Relaxed structures from a DFT study of Au on Ga's site at the As core of the 90° Shockley partial in GaAs (F-43m)

They can include metastable forms and reference structures, such as a clean host or a free molecule. Learned potentials proposed many of the starting structures, and made any amorphous part.

The defect in the dipole's cell (As288AuGa287), relaxed in r2SCAN:
576
Lattice="19.6274 -19.6999 0.0151 21.968 19.6999 -0.0305 0 0 16.0337" pbc="T T T"
As 20.427 -16.828 0.012
As 15.674 -13.535 0.012
Ga 17.997 -12.712 0.014
As 10.979 -10.252 0.022
As 17.971 -10.253 0.021
As 20.333 -6.975 0.019
As 27.208 -6.988 0.001
Ga 29.51 -6.202 0.019
Ga 8.602 -6.114 0.016
Ga 22.647 -6.147 0.002
As 36.229 -3.801 -0.01
As 8.507 -3.657 0.015
As 22.771 -3.685 0.002
As 29.567 -3.743 0.013
Ga 3.812 -2.862 0.013
Ga 18.2 -2.876 -0.004
As 18.54 -0.427 -0.002
Ga 1.104 0.415 0.023
As 35.441 2.823 0.004
As 21.142 2.877 -0.004
Ga 16.639 3.746 -0.002
Ga 23.472 3.714 -0.006
Ga 37.753 3.708 -0.012
As 30.597 6.107 0.032
As 16.708 6.181 0.004
As 23.581 6.168 -0.002
Ga 19.001 6.99 -0.003
Ga 25.91 6.981 0.002
Ga 32.933 6.959 0.001
As 19.022 9.436 0.002
As 25.948 9.441 -0.001
Ga 14.425 10.198 0.023
Ga 21.319 10.265 -0.006
Ga 28.274 10.265 0.01
As 21.282 12.72 -0.01
As 28.251 12.729 -0.006
Ga 16.688 13.458 -0.009
Ga 23.585 13.545 -0.012
As 23.475 16 -0.022
Ga 18.849 16.795 -0.019
Ga 20.293 -9.437 0.077
As 3.446 -0.412 0.076
Ga 7.907 0.401 0.055
Ga 30.583 3.622 0.087
As 14.404 12.638 0.067
Ga 31.876 -3.019 0.217
Ga 13.891 0.61 0.266
As 32.43 -0.629 0.727
Ga 11.644 0.605 1.3
As 34.723 -0.62 1.743
As 12.248 -3.57 1.849
Ga 12.191 -6.052 1.938
As 28.792 -0.474 1.948
Ga 24.329 0.432 1.932
As 10.966 2.927 1.892
Ga 8.697 7.01 1.942
As 16.979 -16.818 2.012
Ga 19.284 -15.986 2.017
As 19.167 -13.535 2.014
As 26.038 -13.503 1.984
Ga 14.468 -12.745 2.017
Ga 21.473 -12.717 2.015
As 14.461 -10.263 2.011
As 21.45 -10.265 2.048
As 28.306 -10.258 1.985
Ga 30.615 -9.512 1.998
Ga 9.818 -9.386 2.03
Ga 16.796 -9.438 2.015
Ga 23.746 -9.43 2.01
As 30.609 -7.084 2.007
As 16.848 -6.968 2.018
As 23.774 -6.977 2.005
As 9.837 -6.895 2.014
Ga 26.078 -6.173 2.001
Ga 19.182 -6.145 2.012
As 5.027 -3.666 2.026
As 19.311 -3.685 2.018
As 26.17 -3.715 1.997
Ga 35.107 -3.039 2.009
Ga 21.648 -2.853 2.001
Ga 28.473 -2.932 2.012
Ga 14.693 -2.819 1.973
As 21.975 -0.404 1.984
Ga 17.501 0.407 2.029
Ga 39.271 0.43 1.972
As 4.234 2.874 1.996
As 17.717 2.865 2.002
As 24.636 2.878 1.987
Ga 34.152 3.574 2.009
Ga 20.018 3.701 2.003
Ga 27.007 3.675 1.998
Ga 6.487 3.755 1.958
Ga 13.209 3.813 1.967
As 27.086 6.143 2.001
As 34.097 6.074 1.996
As 13.265 6.232 1.999
As 20.126 6.156 2.002
Ga 29.433 6.948 2.042
Ga 15.57 6.977 2.009
Ga 22.433 6.991 2.002
As 15.579 9.413 2.023
As 22.472 9.448 2.001
As 29.463 9.435 2.014
Ga 17.868 10.236 2.007
Ga 24.787 10.275 2.001
As 17.833 12.683 2.006
As 24.764 12.735 1.996
Ga 20.117 13.522 1.996
Ga 27.083 13.573 2.001
As 20.005 15.975 1.984
Ga 22.285 16.816 1.981
As 21.956 19.271 1.986
Ga 32.894 -6.308 2.115
Ga 7.35 -2.79 2.063
As 15.213 -0.406 2.058
Ga 4.647 0.426 2.063
As 31.706 2.773 2.139
As 32.857 -3.877 2.24
As 7.031 -0.336 2.2
Ga 31.035 0.398 2.454
As 11.755 -0.363 3.634
Ga 11.199 -2.754 3.913
As 38.074 -0.432 3.914
Ga 27.647 0.408 3.902
Ga 35.692 0.414 3.88
Ga 9.855 3.8 3.922
As 9.839 6.232 3.94
As 20.437 -16.826 4.018
Ga 22.73 -15.999 4.022
As 22.619 -13.552 4.015
As 15.673 -13.543 4.015
Ga 17.998 -12.718 4.015
Ga 24.906 -12.721 4.006
As 10.978 -10.261 4.027
As 17.967 -10.26 4.013
As 24.875 -10.274 4.006
Ga 27.166 -9.478 3.996
Ga 13.302 -9.388 4.005
Ga 20.284 -9.434 4.01
As 20.329 -6.977 4.008
As 27.163 -7.044 4.004
As 13.329 -6.899 3.983
Ga 29.471 -6.336 4.01
Ga 22.643 -6.152 4.005
Ga 15.687 -6.113 4.02
Ga 8.683 -5.999 4.028
As 29.463 -3.92 4
As 36.238 -3.772 4.032
As 22.764 -3.694 4.002
As 15.784 -3.646 4.029
As 8.705 -3.492 4.031
Ga 3.787 -2.874 4.019
Ga 25.078 -2.873 3.997
Ga 18.163 -2.845 4.016
As 3.444 -0.419 4.019
As 25.349 -0.419 3.972
Ga 1.125 0.421 3.996
Ga 14.056 0.387 4.047
Ga 20.875 0.426 4.021
As 28.147 2.832 4.024
As 14.284 2.862 3.956
As 21.154 2.876 4.003
As 35.413 2.857 3.996
As 7.57 3 3.989
Ga 16.578 3.676 4.001
Ga 23.485 3.708 3.995
Ga 37.752 3.699 3.978
As 16.679 6.133 4.011
As 23.594 6.169 4
Ga 32.937 6.946 4.008
Ga 12.132 7.011 4.002
Ga 18.977 6.96 4.005
Ga 25.924 6.993 4.002
As 12.128 9.439 4.008
As 19.009 9.412 4.007
As 25.97 9.462 4.001
Ga 14.437 10.187 4.037
Ga 21.307 10.251 4.005
Ga 28.302 10.306 4.01
As 21.273 12.706 4
As 28.312 12.79 4
Ga 16.69 13.477 4.019
Ga 23.575 13.534 3.997
As 23.458 15.988 3.987
Ga 18.852 16.816 3.98
As 18.526 -0.402 4.075
Ga 30.568 3.613 4.133
As 30.593 6.1 4.073
As 14.425 12.617 4.078
Ga 31.672 -3.046 4.243
Ga 8.068 0.61 4.286
As 31.156 -0.64 4.77
Ga 10.308 0.598 5.33
As 28.854 -0.621 5.761
As 34.776 -0.483 5.927
Ga 39.248 0.419 5.928
As 10.937 2.923 5.905
As 16.956 -16.826 6.016
Ga 19.27 -15.997 6.019
As 19.157 -13.543 6.021
As 26.036 -13.501 6.028
Ga 14.505 -12.703 6.019
Ga 21.465 -12.725 6.016
As 21.441 -10.272 5.975
As 28.309 -10.261 6.002
As 14.48 -10.236 6.005
Ga 30.61 -9.488 6.03
Ga 9.818 -9.39 6.031
Ga 16.812 -9.429 6.014
Ga 23.737 -9.441 6.003
As 30.608 -7.057 6.036
As 16.861 -6.967 6.009
As 23.76 -6.99 6.009
As 9.836 -6.9 6.031
Ga 26.064 -6.202 6.008
Ga 12.188 -6.055 6.013
Ga 19.191 -6.144 6.008
As 26.131 -3.754 6.01
As 5.003 -3.696 6.016
As 19.322 -3.689 6.005
As 12.236 -3.567 6.007
Ga 28.429 -3.026 5.984
Ga 21.657 -2.858 6.007
Ga 35.081 -2.947 6.017
Ga 7.311 -2.81 6.015
As 21.991 -0.411 6.016
Ga 24.308 0.444 5.996
As 4.229 2.88 6.018
As 17.696 2.861 6.013
As 24.619 2.888 6.007
Ga 13.229 3.707 5.971
Ga 20.011 3.69 6.003
Ga 26.975 3.703 6.001
Ga 34.232 3.69 6.038
Ga 6.494 3.758 6.02
As 20.121 6.149 6.009
As 13.252 6.157 5.991
As 27.075 6.164 6.013
As 34.15 6.153 6.011
Ga 8.702 7 5.964
Ga 15.55 6.952 6.018
Ga 22.432 6.979 6.004
Ga 29.418 6.977 6.048
As 15.572 9.395 6.039
As 22.469 9.437 6.006
As 29.456 9.453 6.023
Ga 17.866 10.217 6.012
Ga 24.784 10.261 6.005
As 17.841 12.663 6.01
As 24.754 12.719 5.999
Ga 20.117 13.527 6.002
Ga 27.071 13.55 5.998
As 20.007 15.985 5.989
Ga 22.289 16.826 5.99
As 21.973 19.284 5.965
Ga 32.902 -6.296 6.091
Ga 14.65 -2.791 6.06
As 6.751 -0.4 6.094
Ga 4.47 0.416 6.058
Ga 17.326 0.415 6.072
As 32.87 -3.861 6.171
As 14.935 -0.339 6.2
As 31.905 2.824 6.152
Ga 32.551 0.442 6.46
As 10.197 -0.389 7.639
Ga 20.293 -9.435 7.949
Ga 10.821 -2.777 7.915
As 25.511 -0.415 7.936
Ga 27.903 0.422 7.897
Ga 35.929 0.389 7.881
Ga 9.868 3.77 7.926
As 20.426 -16.827 8.026
Ga 22.714 -15.987 8.031
As 15.674 -13.534 8.026
As 22.606 -13.525 8.031
Ga 17.996 -12.711 8.027
Ga 24.89 -12.671 8.019
As 10.98 -10.252 8.039
As 17.972 -10.252 8.013
As 24.873 -10.227 8.014
Ga 13.316 -9.42 8.017
Ga 27.178 -9.436 8.004
As 20.333 -6.972 8.005
As 27.209 -6.987 8.011
As 13.372 -6.947 7.996
Ga 15.732 -6.159 8.034
Ga 29.511 -6.202 8.032
Ga 8.602 -6.114 8.036
Ga 22.648 -6.146 8.016
As 36.229 -3.801 8.003
As 8.507 -3.658 8.035
As 15.844 -3.697 8.018
As 22.771 -3.684 8.014
As 29.567 -3.744 8.026
Ga 3.812 -2.863 8.033
Ga 18.199 -2.875 8.019
Ga 25.09 -2.857 8.009
As 18.54 -0.426 8.021
As 38.224 -0.441 7.964
Ga 1.104 0.416 8.038
Ga 20.857 0.428 7.998
As 35.441 2.824 8.02
As 7.623 2.882 8.002
As 21.142 2.877 8.011
As 28.184 2.861 7.982
As 14.359 2.994 8.008
Ga 16.64 3.746 8.018
Ga 23.472 3.714 8.009
Ga 37.753 3.709 8.005
As 30.597 6.108 8.046
As 9.833 6.204 7.965
As 16.709 6.182 8.023
As 23.581 6.168 8.014
Ga 12.132 6.975 7.993
Ga 19.001 6.99 8.015
Ga 25.91 6.981 8.018
Ga 32.933 6.959 8.015
As 12.128 9.406 8.006
As 19.023 9.437 8.02
As 25.948 9.441 8.016
Ga 14.425 10.199 8.044
Ga 21.319 10.266 8.011
Ga 28.274 10.265 8.028
As 21.282 12.72 8.007
As 28.251 12.729 8.012
Ga 16.688 13.458 8.007
Ga 23.585 13.546 8.005
As 23.475 16.001 7.995
Ga 18.849 16.796 7.996
As 3.445 -0.412 8.096
Ga 7.906 0.4 8.076
Ga 30.583 3.623 8.101
As 14.405 12.638 8.085
Ga 31.875 -3.019 8.231
Ga 13.89 0.611 8.288
As 32.43 -0.63 8.74
Ga 11.644 0.606 9.321
As 34.723 -0.626 9.754
As 21.391 -10.206 9.938
As 12.25 -3.572 9.87
Ga 24.333 0.436 9.946
As 10.966 2.928 9.912
As 16.974 -16.823 10.029
Ga 19.28 -15.986 10.029
As 19.151 -13.538 10.031
As 26.03 -13.498 10.009
Ga 14.46 -12.753 10.031
Ga 21.435 -12.66 10.026
As 14.471 -10.272 10.024
As 28.291 -10.255 10.01
Ga 30.604 -9.512 10.02
Ga 9.821 -9.387 10.048
Ga 23.693 -9.416 10.01
As 30.605 -7.084 10.024
As 16.882 -6.996 10.05
As 23.782 -6.962 10.017
As 9.837 -6.895 10.035
Ga 19.226 -6.18 10.042
Ga 26.084 -6.167 10.01
Ga 12.192 -6.055 9.964
As 5.026 -3.667 10.044
As 19.325 -3.697 10.035
As 26.177 -3.708 10.013
Ga 35.107 -3.044 10.023
Ga 28.478 -2.929 10.027
Ga 14.695 -2.818 9.999
Ga 21.654 -2.845 10.014
As 28.795 -0.471 9.964
As 21.978 -0.397 9.997
Ga 17.503 0.405 10.05
Ga 39.268 0.428 9.987
As 4.226 2.884 10.022
As 17.718 2.864 10.022
As 24.638 2.882 10.002
Ga 34.148 3.569 10.023
Ga 20.018 3.699 10.02
Ga 27.01 3.677 10.013
Ga 6.482 3.761 9.979
Ga 13.209 3.815 9.985
As 27.087 6.145 10.017
As 34.09 6.069 10.009
As 13.266 6.234 10.018
As 20.127 6.155 10.02
Ga 8.69 7.013 9.962
Ga 15.57 6.979 10.027
Ga 22.434 6.99 10.019
As 15.579 9.415 10.042
As 22.472 9.447 10.018
As 29.465 9.435 10.032
Ga 17.868 10.238 10.025
Ga 24.787 10.274 10.018
As 17.832 12.685 10.024
As 24.763 12.735 10.013
Ga 20.117 13.523 10.013
Ga 27.082 13.572 10.019
As 20.005 15.976 10.001
Ga 22.285 16.817 9.998
As 21.955 19.273 10.003
Ga 16.832 -9.476 10.051
Ga 32.89 -6.309 10.131
Ga 7.347 -2.788 10.082
As 15.214 -0.406 10.079
Ga 4.642 0.432 10.085
Ga 29.435 6.949 10.058
As 7.026 -0.334 10.22
As 31.703 2.773 10.153
As 32.855 -3.878 10.255
Ga 31.038 0.398 10.469
As 11.757 -0.363 11.651
Ga 11.198 -2.753 11.929
As 38.07 -0.433 11.931
Ga 27.66 0.421 11.92
Ga 35.68 0.396 11.895
Ga 9.852 3.802 11.939
As 20.431 -16.82 12.035
Ga 22.713 -15.963 12.039
As 15.623 -13.598 12.033
As 22.583 -13.503 12.032
Ga 17.932 -12.791 12.033
Ga 24.882 -12.702 12.023
As 17.952 -10.379 12.032
As 10.987 -10.262 12.044
As 24.818 -10.257 12.022
Ga 27.124 -9.475 12.013
Ga 13.317 -9.395 12.022
Au 20.25 -9.415 12.028
As 27.157 -7.04 12.02
As 13.342 -6.905 12
As 20.454 -6.928 12.022
Ga 29.466 -6.336 12.027
Ga 15.71 -6.129 12.037
Ga 22.706 -6.069 12.021
Ga 8.68 -5.999 12.044
As 29.463 -3.919 12.017
As 36.236 -3.772 12.049
As 15.793 -3.657 12.046
As 22.802 -3.631 12.018
As 8.704 -3.491 12.048
Ga 3.785 -2.874 12.036
Ga 18.173 -2.861 12.033
Ga 25.109 -2.838 12.015
As 3.439 -0.419 12.035
As 25.364 -0.394 11.99
Ga 1.123 0.425 12.012
Ga 20.877 0.424 12.038
As 28.153 2.841 12.041
As 35.39 2.831 12.013
As 14.284 2.865 11.973
As 21.156 2.875 12.02
As 7.567 3.002 12.006
Ga 16.578 3.678 12.018
Ga 23.487 3.708 12.012
Ga 37.725 3.661 11.996
As 16.679 6.134 12.028
As 9.837 6.234 11.957
As 23.595 6.169 12.017
Ga 32.939 6.946 12.025
Ga 12.129 7.013 12.018
Ga 18.978 6.96 12.022
Ga 25.925 6.993 12.019
As 12.123 9.44 12.025
As 19.01 9.412 12.023
As 25.97 9.462 12.018
Ga 21.307 10.251 12.022
Ga 28.303 10.305 12.027
As 21.273 12.707 12.017
As 28.311 12.789 12.017
Ga 16.688 13.478 12.035
Ga 23.574 13.534 12.013
As 23.456 15.988 12.004
Ga 18.85 16.816 11.997
As 18.531 -0.412 12.092
Ga 14.056 0.39 12.064
Ga 30.571 3.617 12.15
As 30.595 6.102 12.09
Ga 14.434 10.189 12.054
As 14.422 12.618 12.095
Ga 31.672 -3.047 12.259
Ga 8.066 0.613 12.304
As 31.16 -0.641 12.785
Ga 10.306 0.599 13.341
As 28.858 -0.618 13.777
As 34.775 -0.49 13.95
Ga 39.246 0.415 13.947
As 10.936 2.923 13.92
As 16.951 -16.833 14.034
Ga 19.265 -16 14.042
As 19.142 -13.55 14.039
As 26.028 -13.495 14.036
Ga 14.497 -12.711 14.038
Ga 21.43 -12.673 14.042
As 28.293 -10.257 14.011
As 14.488 -10.245 14.025
Ga 16.845 -9.467 14.014
Ga 30.598 -9.487 14.043
Ga 9.821 -9.391 14.046
Ga 23.68 -9.428 14.033
As 16.896 -6.997 14.011
As 23.766 -6.977 14.029
As 9.836 -6.9 14.045
Ga 19.238 -6.182 14.011
Ga 26.068 -6.197 14.032
Ga 12.188 -6.057 14.021
As 5.001 -3.697 14.031
As 19.335 -3.704 14.021
As 26.137 -3.748 14.028
As 12.237 -3.569 14.02
Ga 28.434 -3.023 14.004
Ga 35.079 -2.952 14.038
Ga 21.663 -2.852 14.028
Ga 7.308 -2.807 14.03
As 21.993 -0.405 14.037
Ga 24.311 0.448 14.016
As 4.222 2.89 14.025
As 17.696 2.86 14.027
As 24.621 2.891 14.026
Ga 13.227 3.709 13.985
Ga 20.012 3.688 14.021
Ga 26.977 3.705 14.019
Ga 6.489 3.764 14.033
As 20.121 6.147 14.025
As 34.143 6.147 14.031
As 13.252 6.158 14.006
As 27.076 6.165 14.031
Ga 8.695 7.004 13.977
Ga 15.55 6.953 14.033
Ga 22.432 6.978 14.021
As 22.469 9.436 14.023
As 29.459 9.453 14.039
Ga 17.866 10.218 14.028
Ga 24.784 10.26 14.022
As 17.84 12.664 14.026
As 24.753 12.718 14.016
Ga 20.117 13.528 14.019
Ga 27.07 13.549 14.014
As 20.006 15.986 14.006
Ga 22.288 16.826 14.007
As 21.972 19.285 13.982
As 21.379 -10.22 14.117
As 30.602 -7.057 14.054
Ga 32.898 -6.297 14.109
Ga 14.652 -2.791 14.069
As 6.746 -0.397 14.11
Ga 4.465 0.424 14.07
Ga 17.328 0.413 14.087
Ga 34.227 3.685 14.057
Ga 29.42 6.977 14.066
As 15.573 9.396 14.054
As 32.867 -3.863 14.19
As 14.936 -0.339 14.213
As 31.901 2.82 14.172
Ga 32.551 0.439 14.479
As 10.198 -0.388 15.651
Ga 10.821 -2.776 15.926
Ga 27.903 0.421 15.914
Ga 35.93 0.388 15.901
Ga 9.867 3.77 15.94
Ga 22.714 -15.988 16.041
As 22.608 -13.528 16.037
Ga 24.89 -12.671 16.03
As 24.87 -10.228 16.03
Ga 13.316 -9.42 16.03
Ga 27.176 -9.436 16.02
As 13.372 -6.947 16.002
Ga 15.732 -6.159 16.016
As 15.844 -3.697 16.022
Ga 25.09 -2.858 16.026
As 25.511 -0.415 15.956
As 38.224 -0.441 15.985
Ga 20.857 0.428 16.019
As 7.623 2.882 16.012
As 28.183 2.86 16.001
As 14.358 2.994 16.022
As 9.833 6.205 15.974
Ga 12.132 6.975 16.007
As 12.128 9.406 16.015
